DFT results

crystal; system; method; remark; lowest activation energy for migration along the boundary minus that in the bulk [eV]; migration barrier in the easiest direction minus the bulk's, plus the segregation energy [eV]
diffusion of the pair of substitutional P and a vacancy on Ti sites along the (113) twin boundary in C54 TiSi2; with a the shortest axis and c the longest; DFT-PBEsol; "not checked against measurements; a path might leave an antisite behind; may depend on the cell's width; the defect's lowest form includes an antisite, and might come apart; a lower path may exist"; 1.56; -2.78